DFT results

formula & space group & theory & volume [Å3/atom] \\
\hline
cubic InCa$_6$SbO$_2$ & Fm$\bar{3}$m & r²SCAN & 22.4 \\
SrHgSnS4 & I-4 & r²SCAN & 26.5 \\
monoclinic AgLaC & C2/m & r2SCAN+rVV10 & 22.2 \\
orthorhombic NiTiGe & Pnma & BEEF-vdW & 14.1 \\